Calculated properties

When CoNi3B2 (Fmm2) is calculated with LDA (remark: doubtful: it includes the strain energy of another functional's geometry), the formation energy is -0.36 eV/atom.
When monoclinic Ta2Pt2SSe7 (#6) is calculated with PBE+D3(BJ), the formation energy is -0.54 eV/atom.